First-principles data

- tetragonal P42/nmc Hf0.5Zr0.5O2 with Ce substituting 6.25% of the cations, 0% biaxial strain relative to the polar phase's (111) plane, lowest-energy orientation for this phase, one Hf15Zr15Ce2O64 SQS cell: r²SCAN+rVV10 V per cation 33.75 Å3, mean biaxial stress (tension positive) 0.3 GPa
- wurtzite-type AlN, film orientation (0001), biaxial strain ε = -3%: r²SCAN+rVV10 V per cation 19.82 Å3, c/a ratio 1.677, average internal cell parameter u, in units of c 0.3735, mean biaxial stress (tension positive) -16.6 GPa
- non-polar orthorhombic (Pbcn) HfO2 with Si on 6.25% of the cation sites, clamped to the polar phase's (111) plane at +1% biaxial strain, in its own lowest orientation, one quasi-random Hf30Si2O64 cell: r²SCAN+rVV10 V per cation 34.62 Å3, mean biaxial stress (tension positive) 0.6 GPa
- zinc blende Al0.67Sc0.33N with Ga on 33.3% of the cation sites, stress-free, one quasi-random Sc16Al16Ga16N48 cell: r²SCAN+rVV10 V per cation 23.90 Å3
- polar orthorhombic (Pca21) ZrO2 with Sr on 3.12% of the cation sites and compensating vacancies on 1.56% of the O sites, (001) epitaxial film, -3% biaxial strain, alloy modeled by one Zr31SrO63 SQS: r²SCAN+rVV10 V per cation 32.81 Å3, mean polar displacement of the anions from their fluorite sites 0.310 Å, mean biaxial stress (tension positive) -14.1 GPa
- antipolar orthorhombic (Pbca) ZrO2 with Ge on 12.5% of the cation sites, with the dopants filling adjacent cation planes in turn, normal to the polar phase's c axis, Zr28Ge4O64 supercell, zero stress: r²SCAN+rVV10 V per cation 32.98 Å3
- polar orthorhombic Hf0.5Zr0.5O2 with Te substituting for 3.12% of the cations, zero stress, single Zr16Hf15TeO64 SQS, homogeneous polarization switching via Pbcm, O ions crossing the cation planes: r²SCAN+rVV10 V‡ per cation site 32.94 Å3, calculated band gap (at the transition state) 3.76 eV
- tetragonal (P42/nmc) Hf0.5Zr0.5O2 with Er on 6.25% of the cation sites and compensating vacancies on 1.56% of the O sites, clamped to the polar phase's (001) plane at -2% biaxial strain, in its own lowest orientation, one quasi-random Hf15Zr15Er2O63 cell: r²SCAN+rVV10 V per cation 32.72 Å3, mean biaxial stress (tension positive) -7.0 GPa
- wurtzite Al0.75Sc0.25N alloyed with B at 12.5% of the cation sites, unstressed, one Al30Sc12B6N48 SQS, uniform polarity inversion across the flat-layer hexagonal state: r²SCAN+rVV10 V‡ per cation site 20.74 Å3, c/a (TS) 1.330, calculated band gap (at the transition state) 2.04 eV
- P42/nmc tetragonal HfO2, Sc on 12.5% of cation sites, compensating O vacancies on 3.12% of O sites, cell and ions relaxed to zero stress, single Hf28Sc4O62 SQS cell: r²SCAN+rVV10 (remark: the tetragonal cell is distorted, and is tetragonal only on average) V per cation 32.78 Å3
- wurtzite ZnO with Mg on 58.3% of the cation sites, stress-free, one quasi-random Mg28Zn20O48 cell, lowest unconstrained path found for polarization reversal in 48 formula units: r²SCAN+rVV10 V‡ per cation site 22.79 Å3, c/a (TS) 1.386, calculated band gap (at the transition state) 2.72 eV
- polar orthorhombic ZrO2 (space group Pca2_1) with 6.25% of the cations replaced by Y and 6.25% by Nb, -2% biaxially strained (001) film, disorder represented by a single Zr28Y2Nb2O64 SQS, concerted polarization flip along the tetragonal pathway: r²SCAN+rVV10 V‡ per cation site 33.18 Å3, calculated band gap (at the transition state) 3.70 eV
- Al,F-codoped t-HfO2 (P42/nmc) with 3.12% Al on the cation sublattice and 1.56% F on the anion sublattice, cell and ions relaxed to zero stress, single Hf31AlO63F SQS cell: r²SCAN+rVV10 (remark: the tetragonal cell is distorted, and is tetragonal only on average; the atoms moved further after the cell was relaxed, which leaves some stress) V per cation 32.95 Å3
- polar orthorhombic (Pca21) HfO2 with Mg on 3.12% of the cation sites and compensating vacancies on 1.56% of the O sites, 0% biaxially strained (001) film, disorder represented by a single Hf31MgO63 SQS, concerted polarization flip, polar and spacer layers exchanging roles: r²SCAN+rVV10 V‡ per cation site 33.39 Å3, calculated band gap (at the transition state) 4.00 eV
- zinc blende AlN co-doped with 12.5% Zn and 12.5% Hf on the cation sites, cell and ions relaxed to zero stress, single Al36Zn6Hf6N48 SQS cell: r²SCAN+rVV10 V per cation 22.21 Å3
- polar orthorhombic (Pca21) ZrO2 with N on 6.25% of the anion sites and compensating vacancies on 3.12% of the O sites, stress-free, Zr32O58N4 cell: r²SCAN+rVV10 (remark: the polar phase is strongly distorted; a more distorted form of the stress-free polar phase is lower) V per cation 33.92 Å3, mean polar displacement of the anions from their fluorite sites 0.221 Å